Computed values

amorphous SiO₂ with 1.4 free OH per nm², ligand transfer O* + POCl3 → O-POCl2* + Cl*, which hands Cl to a top Si atom (originally bonded to 4 O), 1.45 nm² surface cell / RPBE//r2SCAN+rVV10 (remark: not checked against measurements; a lower path may exist; one patch of a glass that a learned potential made; the site is in a strained three-membered ring; the surface is metastable, as it has a lower form) / activation energy E_a, referenced to the adsorbed state: 2.10 eV / relative energy of the transition state, with the separated reactants as zero: 2.38 eV / E_b,rev: 3.11 eV / max_(i<j) (E_j − E_i) along the reaction path: 2.38 eV
O vacancy with added NH near the interface of amorphous HfO₂ on amorphous In₂O₃, z = 5.4 Å into amorphous HfO₂, with z = 0 at interface 1 / r²SCAN (remark: one site in one model; a nearby site is lower; a lower state of another sort isn't counted; a lower structure may be missing; the passivant doesn't stay bonded at the defect; includes a wider rearrangement of the stack; an unsure charge correction; its depth differs with its charge; not checked against measurements) / reaction energy of passivation referenced to N₂ and H₂ molecules (exothermic < 0), Fermi level at amorphous In₂O₃ mid-gap: 0.41 eV
reaction SiO* → O* + Si* on Si-terminated tetragonal MoSi2(112) precovered with 14.5 O per nm², surface cell area 1.24 nm² / optB88-vdW//rev-vdW-DF2 (remark: not checked against measurements; the surface itself rearranges; the layer rearranges into a higher form than its reference, and a lower one may exist; the layer has a lower arrangement that the search missed; may include a further rebuilding of the surface) / reaction energy at infinite separation of the adsorbed species: 0.27 eV
the reactant complex of the gas-phase silylation RuF5 + SiHCl3 → Ru(SiCl3)F4 + HF, quartet / PW6B95-D3(BJ)//ωB97X-D3(BJ) (remark: not checked against measurements) / enthalpy relative to the separated reactants at 298 K: -74.4 kJ/mol
zinc blende ZnS in F4̄3m, no. 216, Al_Zn-Al_Zn associate, lowest-energy configuration for each charge state / DD-r2SCAN (remark: the pair may not be bound; not checked against measurements) / P_min (q = +2, E_F at VBM), lowest principal value of the elastic dipole tensor P_ij (P > 0 for expansion): 3.2 eV / intermediate principal double-force moment of the defect (elastic dipole, positive = expansive), charge +2, Fermi level at the top of the valence band: 3.4 eV / largest principal value of the elastic dipole tensor in charge state +2 with the Fermi level at the VBM (positive for lattice expansion): 3.5 eV
amorphous ternary oxide containing gallium and zinc in a mole ratio of 1 to 5, O atom (of a hydroxyl; neighbours Zn at 1.98 Å (which has 4 O), Ga at 2.04 Å (5 O); H at 0.970 Å; 0.97 Å from the defect) at interstitial H (charge -1; as a hydroxyl; nearest metals Zn at 2.4 Å, Zn at 2.4 Å, Zn at 2.5 Å, Ga at 2.6 Å and Zn at 2.8 Å) / LAK on r2SCAN geometries (remark: such values missed their lab check; a learned potential made the glass; metals trap two of the electrons, and in HSE06 such forms are almost never as stable as charge +1) / ¹⁷O quadrupolar coupling constant C_Q: -7.58 MHz / quadrupolar asymmetry parameter η_Q: 0.17
AlN (0001) face with adsorbed fluorine (F/top-layer Al atomic ratio = 0.75), surface Al atom (bonded to 3 N and F; 1.8 Å below the adsorbate-free surface's top heavy atom) beside intact adsorbed pyridine, adsorbate coverage of 1.00 per nm² / r2SCAN ΔSCF on r2SCAN+rVV10 geometries (remark: its lab check passed, but had no case like this; the slab has an unscreened polarization field; the slab's own field lowers the top's lines by roughly 0.55 eV against the substrate's; its calibration, in a metal, may not carry over; a bond of the surface opens) / Al 2p3/2 core ionization energy (relative to the vacuum level of the surface with no adsorbate, calibrated using one experimental peak): 80.81 eV
monoclinic ZrO₂, Sc_Zr-Si_Zr associate, C1-symmetric defect with net charge -1 / RPBE at r2SCAN's lattice / average Si–O bond length over 3 bonds to the defect Si: 1.664 Å
FeF₃(011̄2), fivefold site, reaction Fe* + 3 F* + 3 Al(CH3)3(g) → Fe vacancy + Fe(CH3)3(g) + 3 AlF(CH3)2(g) at a top Fe atom (originally bonded to 5 F), 1.33 nm² surface cell / HSE06-D3(BJ)//r2SCAN+rVV10 (remark: r2SCAN+rVV10 missed its lab check on which materials etch; its electronic state is in doubt) / ΔE_rxn per atom removed (overall reaction): 2.67 eV
alpha-Al2O3 in R-3c, interstitial P / r²SCAN (remark: the spin is unsure; a lower state may be missing; the guest may have taken a host atom's site) / number of unpaired electrons (q = -3): 0.0
adsorbed SiH₃N(CH₃)₂ on Si-terminated Mo₃Si(110) carrying 16.3 pre-adsorbed O per nm², surface cell area 1.35 nm² / RPBE//rev-vdW-DF2 (remark: the same calculation in rev-vdW-DF2 missed its lab check on clean surfaces; the surface itself rearranges; the layer rearranges into a lower form than its reference; it may split as it lands; the search may have missed a lower arrangement of the layer; may include a further rebuilding of the surface; it binds differently on the clean surface) / ΔΔE_ads vs. clean surface (positive = weaker binding): 0.17 eV
first saddle point for oxidation of the Ga-As bond of Ga(OH)₂(H₂O)-AsH₂, a cluster model of GaAs, by H₂O₂ in water, 1 further explicit water, etchant at 1 mol/L, multistep oxidation; at this point: Ga-O forms and Ga-O breaks / B3LYP-D4/C-PCM / Ga–As_LG distance (LG: leaving group): 2.413 Å / modulus of the imaginary frequency ω_i: 88 cm⁻¹ / length of the partially formed Ga-O bond: 2.189 Å / angle between the incoming and leaving groups at the reaction center: 104 deg
CdTe, Sc_Cd defect, charge state +1 / r²SCAN / Te Bader charge (mean of 4 atoms, 2.8 Å from defect centre): -0.81 e / Cd Bader charge (mean of 11 atoms, 4.7 Å from defect centre): 0.60 e
H-terminated Si₀.₅Ge₀.₅(100)-(2×1) (one H per dimer atom), O atom (in C4H10AlO; bonded to C and Al) of the adsorbed product of the step Si-H* + AlMe2(OiPr) → Si-AlMe(OiPr)* + CH4, adsorbate coverage of 0.82 per nm² / r2SCAN+rVV10 (remark: one random arrangement of the alloy; the product may have lower forms) / O-C bond distance: 1.42 Å / O-Al bond distance: 1.69 Å / vertical offset Δz from the highest non-H atom of the pre-adsorption surface: 3.4 Å
fluorinated monoclinic HfO₂(1̄11) surface with 18.3 F atoms per nm², one impact of a neutral 25 eV He atom, target at 0 K, bombarded at normal incidence, line of incidence 1.14 Å from F (1.0 Å above the surface) and 1.30 Å from Hf (0.5 Å deep), depth zero at the highest host atom, negative on the vacuum side / r2SCAN molecular dynamics (remark: the total energy wasn't well conserved; one trajectory, not a mean) / kinetic energy of the projectile at t = 12.3 fs: 19.47 eV / kinetic energy of the projectile at t = 14.4 fs: 19.34 eV / kinetic energy of the projectile at t = 34.6 fs: 4.48 eV / kinetic energy of the projectile at t = 43.3 fs: 8.89 eV / kinetic energy of the projectile at t = 107.4 fs: 1.86 eV / kinetic energy of the projectile at t = 182.8 fs: 1.09 eV
thermal ALD of TiSi2 on Si/Ti-terminated C54-TiSi2(131) (axes a < b < c) from Ti(N(CH3)2)2Cl2, then SiH4, doses: 10 Pa for 2 s then 100 Pa for 10 s, with 5 s purges / a mean-field microkinetic model on rev-vdW-DF2 (worse than guessing on published processes) (remark: this model missed its lab check; growth from the precursor alone may be false; the model has no sink for the precursor's carbon, so any that stays limits growth; saturation is unsure, as dense layers rebuild the surface; no growth of TiSi2, with solid SiC favoured; that may be false, as this functional puts deposition too far uphill) / net Si GPC at 100 °C: 0.00 atoms/nm² / net Ti GPC at 100 °C: 0.00 atoms/nm² / net Si GPC at 200 °C: 0.00 atoms/nm² / net Ti GPC at 200 °C: 0.00 atoms/nm²
transition state for the gas-phase ligand-exchange reaction IrHF₅ + AlH₃ → IrH₂F₄ + AlH₂F, quartet path, step 1 of 2 / ωB97X-D3(BJ) / scissile Ir–F bond distance: 2.19 Å / Mayer bond order for the iridium–fluorine bond that undergoes cleavage in the reaction: 0.19 / scissile Al–H bond distance: 2.23 Å / Mayer bond order for the aluminum–hydrogen bond that undergoes cleavage in the reaction: 0.20 / Ir–H distance (bond formed in the reaction): 4.59 Å / Mayer bond order for the iridium–hydrogen bond established in the course of the reaction: 0.00
aqueous protolysis reaction [Au(C₃H₄N₂)(H₂O)₃]³⁺ ⇄ [Au(C₃H₄N₂)(OH)(H₂O)₂]²⁺ + H⁺, ligand, in any protonation state: imidazole / DLPNO-CCSD(T)/CBS//B3LYP-D4 plus ωB97M-V/SMD solvation with no outer waters and a literature proton hydration energy (remark: the same calculation in ωB97M-V/SMD missed its lab check; the method's mean absolute error on like measurements is 4.4 log units) / −log K_a at 25 °C: -17.5
interstitial-type H defect near the boundary of non-crystalline HfO₂ on non-crystalline SiO₂, d = 3.4 Å from interface 1 into a-SiO₂, bonding: 1 O (q = +1), 1 Si (q = -1) / HSE (remark: one site in one model; a metastable level; this method missed its lab check; includes rebonding) / configuration coordinate displacement ΔQ for the +1/0 transition: 11.1 amu^½ Å
wurtzite GaN in P63mc, Sn on Ga's site next to a vacancy of Ga, in its lowest form at each charge / r²SCAN (remark: not checked against measurements) / relaxation volume ΔV_rel of the 0 charge state: 7.9 Å³ / slope of the defect formation energy versus biaxial strain in the (001) plane (tensile positive) for charge state 0: -157 meV/% / dE_f/dε for uniaxial stress ∥ [100] (ε > 0 in tension, q = 0, min. over orientations): -55 meV/% / strain sensitivity of the defect formation energy under [100] uniaxial tensile stress, signed maximum over orientations (q = 0): -50 meV/%
single H adatom on one-layer WS₂ / GGA-PBEsol (remark: the same calculation in r2SCAN+rVV10 missed its lab check on barriers) / minimum activation energy for surface diffusion by hopping: 0.233 eV
amorphous In-Ga-Zn oxide (In:Ga:Zn = 1:1:2), In atom (bonded to 6 O; 3.93 Å from the defect) at an O vacancy with one H 2.1 Å away (charge -1; as H on metal; the missing O was bonded to 1 Ga and 3 Zn; the metals nearest to the vacant site are Ga at 1.5 Å, Zn at 1.7 Å, Zn at 1.8 Å, Zn at 2.0 Å and Zn at 3.3 Å) / r²SCAN (remark: not checked against measurements; a learned potential made the glass; it may ionize in a larger cell; metals trap two of the electrons, and in HSE06 such forms are almost never as stable as charge +1; without the cell's charged background, about 0.2 eV higher per unit of positive charge; with the core hole its sign may differ) / In 1s BE shift (initial state only) vs. mean In BE of the defect-free film: -0.04 eV / initial-state ΔBE(In 1s) vs. the same atom without the defect: -0.06 eV
C in Fd-3m, S on C's site next to Si on C's site, charge -1, spin 1/2, about Cs symmetry, nucleus: C with 4 C at 1.51 to 1.55 Å, 5.3 Å from the atom with the most spin, mean of 2 alike / r2SCAN on HSE06 geometries (remark: in a test radical the isotropic part was over 25% off the all-electron value) / carbon-13 contact hyperfine coupling: 22.1 MHz / dipolar ¹³C hyperfine coupling constant T (A∥ = a_iso + 2T): 1.05 MHz
interstitial N at the Σ5 (210)[001] symmetric tilt grain boundary in fcc Cu, one N atom per 0.14 nm² of boundary, pulled along its normal at 0 K with the lateral lattice held, 30-site bicrystal 3.6 Å across at its narrowest with boundaries 12 Å apart, strain counted from the clean bicrystal's length, tension positive / RPBE (remark: a rearranged structure's, as it has already given way in part) / normal stress at 12% elongation: 5.7 GPa / normal stress at 15% elongation: 8.3 GPa / normal stress at 18% elongation: 10.4 GPa / normal stress at 21% elongation: 11.8 GPa / normal stress at 24% elongation: 10.0 GPa / normal stress at 27% elongation: 11.2 GPa